SiO2(101) (α-cristobalite, 4.9 single silanols/nm²), band of the symmetric Ru-C stretch of C bonded to O and Ru (one mode per cell) at the reacting site before the step O-Ru(C5H5)(CO)2* + H2O → O-Ru(OH)(CO)2* + CpH (earlier: RuCpEt(CO)2 binds at O-H and loses Et as C2H6), simulation cell of 1.6 nm² by r²SCAN+rVV10 (remark: not checked against measurements; less sure, as it couples to atoms that were held) → IR intensity per cell with the field normal to the surface 0.0 km/mol